{"compound": "amorphous phase of InGaZnO4", "system": "reaction In-O + H2O → In-OH + H-O of one molecule with one In-O bond, a single bond of length 2.12 Å selected for low TS energy, target In bound to 6 O, departing O bound to 1 Zn plus 2 In at 116° and 138° from the bond", "method": "PBE0-D3(BJ) on r2SCAN+rVV10 geometries", "remark": "a learned potential made the glass; the attacked bond doesn't fully break", "computed gap of the cell at Γ (at the transition state) [eV]": 3.36, "computed gap of the cell at Γ (in the product) [eV]": 3.27}
{"compound": "OH-terminated amorphous SiO2 (4.1 OH nm⁻²)", "system": "reaction Ru(acac)2(CO)2 → Ru(acac)2(CO)* + CO (Ru(acac)2(CO)2 = bis(acetylacetonato)dicarbonylruthenium) at a full inhibitor layer of bis(dimethylamino)dimethylsilane (bound by SiMe2(NMe2)2 + H* → SiC4H12N* + C2H7N; 2.1 per nm²), less one molecule per cell,, 1.45 nm² supercell", "method": "r2SCAN+rVV10", "remark": "an unconfirmed saddle; one patch of a glass that a learned potential made; the reference layer relaxed to a lower form; the slab has a lower form", "Bader charge of the reacting O atom at the transition state [e]": -1.67, "Bader charge of the reacting Ru atom at the transition state [e]": 1.38, "Bader charge of the reacting C atom at the transition state [e]": 1.21}